With one-shot HSE06 on r2SCAN+rVV10 orbitals and geometries, we obtain for a freestanding (001)-oriented HfO2 thin film 6 cation layers thick, cut from the ferroelectric orthorhombic Pca2_1 phase (polar direction [001], HCl taken up on top and bottom (2 each per 26 Å² cell), faces identified by the polarization of the freshly cut slab) (remark: not checked against measurements; the film left that phase as it relaxed, and what it became depends on the search) a surface excess energy per unit area relative to the parent crystal and gaseous HCl at 0 K, averaged over both sides of -0.026 J/m².